Computed values

GGA-PBEsol predicts that TiNb₉ in P4/mmm has a density of states within about 0.2 eV of the Fermi energy of 1.612 states/eV per atom.

GGA-PBEsol predicts that CoAl2TeO8 in Cmmm has a formation energy from the elements of -1.9 eV per atom.

LAK predicts that CsRb₂Ag₃As₂ in R3̄m (-4.5% biaxial strain in the (0001) plane, other dimensions held) has a conduction-band effective mass of 0.29 m_0.

r²SCAN+rVV10 gives VW2Se6 in P-31m (remark: doubtful) a density of states within about 0.2 eV of the Fermi energy of 0.340 states/eV per atom.

r2SCAN meta-GGA predicts that MgCo₂O₃ in C2/m has an average of the 6 shortest interatomic distances from the Co site of 2.125 Å.

SevenNet-l3i5 (machine-learned potential) gives Co₂Cu₇ in P3̄1m a VRH shear modulus G of 51.56 GPa, a polycrystalline Young's modulus (Hill) of 142.0 GPa, a second-order elastic constant C11 of 286.5 GPa, a second-order elastic constant C12 of 167.0 GPa, a second-order elastic constant C13 of 128.9 GPa and a second-order elastic constant C33 of 309.2 GPa.

BEEF-vdW predicts that Sc₄Sb₂GeP in P3̄m1 has a formation energy from the elements of -1.0 eV per atom.

DFT-LDA predicts that HfAuMn in I4mm (remark: not the ground state) has a magnetic moment per atom of 0.0 μ_B/atom.

HSE06 hybrid DFT gives Ba₄Sr₃MgSi₄ in Pm a formation energy from the elements of -0.4 eV per atom.

optPBE-vdW gives Cr₂CoGe in P4/mmm (remark: without LO-TO splitting) a top zone-centre optical mode of 289 1/cm.

rMS-RPBEl predicts that MnAuAg in I4mm has a density of states within about 0.2 eV of the Fermi energy of 0.316 states/eV per atom, a mean Fermi velocity ⟨vF⟩ of 8.108 10⁵ m/s, a spin polarization near the Fermi level of -10.27 % and a maximum local spin moment of 4.022 Bohr magnetons.

r2SCAN meta-GGA predicts that Ti₂FeN in R3̄m has a density of 5.694 g cm⁻³, a mean NN distance of 2.225 Å, a lattice parameter a of 2.928 Å, a c lattice constant of 19.52 Å and an average of the 12 shortest interatomic distances from the Fe site of 2.785 Å.

r2SCAN meta-GGA predicts that CoP₂O₆ (cobalt(II) metaphosphate) in P3̄1m (on the lattice of CoAs2O6) has a K0 of 102 GPa.

mBJ gives Li₂TeI₆ in R3̄ a calculated Eg (direct) of 2.407 eV.

GGA-PBEsol predicts that Mg₄As₂N in I4/mmm has a density of states within about 0.2 eV of the Fermi energy of 0.487 states/eV per atom, a VRH shear modulus G of 29.62 GPa, a polycrystalline Young's modulus (Hill) of 78.86 GPa, a second-order elastic constant C11 of 127.6 GPa, a second-order elastic constant C12 of 51.51 GPa and a second-order elastic constant C13 of 49.27 GPa.

PET-OMAD-S (machine-learned potential) predicts that RhPd₈ in I4/mmm (remark: without LO-TO splitting) has a top zone-centre optical mode of 203 1/cm.